{"formula": "Ba₁₃La₂O₄₈Ti₁₆", "sg": "No. 160", "xc": "r²SCAN", "bulk modulus B [GPa]": 120}
{"formula": "Co₈Fe₄GaMn₃", "sg": "No. 221", "xc": "r²SCAN", "maximum local moment m_max [Bohr magnetons]": 3.21, "saturation magnetisation μ_0M_s [T]": 2.07, "magnitude of the spin polarisation P at the Fermi energy [%]": 17, "min(E_non-FM) − EFM [meV per magnetic atom]": 116}